Simulation summary

The (10-1) surface of Cs6GaSb3 [P21/m] (ending in Cs over Cs and Ga, from the bulk band edges) was studied in r2SCAN+rVV10, where its IP equals 2.34 eV.

Within DFT-HSE06, the Zn<sub>3</sub>TeS<sub>2</sub>(101) surface [#9] (Zn termination above ZnTeS<sub>2</sub>, from the bulk band edges) is found to have an IP of 6.11 eV.

the MgKP(101) surface [#129] (K termination above Mg, from the bulk band edges) was studied in DFT-r2SCAN, where its IP equals 2.81 eV.

Within DFT-r2SCAN, the ordered GeSe<sub>0.75</sub>S<sub>0.25</sub>(110) surface [#31] (Se termination above Ge, from the bulk band edges) is found to have an IP of 4.79 eV.

the InLaBa<sub>3</sub>O<sub>6</sub>(11-20) surface [#167] (2 Ba termination above 2 O, from the bulk band edges) was studied in DFT-r2SCAN, where its IP equals 3.77 eV.

Within DFT-r2SCAN, the α-P<sub>3</sub>N<sub>5</sub>(20-1) surface [#15] (half a layer of P termination above P and N, from the bulk band edges) is found to have an IP of 6.59 eV.

The (010) surface of BaNd2NiO5 [Immm] (ending in 2 O over BaNd2NiO, from the bulk band edges) was studied in r2SCAN+U (remark: 4f levels left out), where its IP equals 5.43 eV.

Within DFT-r2SCAN, the pyrochlore Ti<sub>2</sub>Lu<sub>2</sub>O<sub>7</sub>(100) surface (half a layer of Lu<sub>2</sub>Ti<sub>2</sub> termination above O, from the bulk band edges) is found to have an IP of 3.24 eV.

Within DFT-r2SCAN, the chalcopyrite BeGeP<sub>2</sub>(110) surface (P termination above BeGe, from the bulk band edges) is found to have an IP of 5.56 eV.

The (010) surface of Rb2AgVS4 [Fddd] (ending in 2 S over Rb2AgV, from the bulk band edges) was studied in r2SCAN+rVV10, where its IP equals 5.33 eV.

the ZrAl<sub>2</sub>Er<sub>2</sub>Ba<sub>5</sub>O<sub>13</sub>(10-10) surface [#194] (Al<sub>2</sub>O (out of Ba<sub>3</sub>Er<sub>2</sub>Al<sub>2</sub>O<sub>3</sub>) termination above half a layer of O, Ba<sub>3</sub>Er<sub>2</sub>O<sub>2</sub> (out of Ba<sub>3</sub>Er<sub>2</sub>Al<sub>2</sub>O<sub>3</sub>) and 4 O, from the bulk band edges) was studied in DFT-r2SCAN (remark: 4f levels left out), where its IP equals 4.50 eV.

The (211) surface of HfZrO4 [P4/nbm] (ending in O (out of HfZrO2) over half a plane of O, half a plane of O, HfZrO (out of HfZrO2) and HfZrO2, from the bulk band edges) was studied in DFT-HSE06, where its IP equals 9.08 eV.

The (100) surface of BiGa2S4 [P4/nnc] (ending in 2 S over BiGa2, from the bulk band edges) was studied in DFT-r2SCAN, where its IP equals 6.77 eV.

the MnSiO<sub>3</sub>(110) surface [#15] (O termination above Mn, from the bulk band edges) was studied in DFT-HSE06, where its IP equals 7.13 eV.

Within DFT-r2SCAN, the stillwellite-type CaBPO<sub>5</sub>(01-12) surface (BO<sub>2</sub> termination above O, from the bulk band edges) is found to have an IP of 8.36 eV.

the ZnBeSi<sub>2</sub>As<sub>4</sub>(101) surface [#82] (half a layer of As termination above Zn, from the bulk band edges) was studied in DFT-HSE06, where its IP equals 4.92 eV.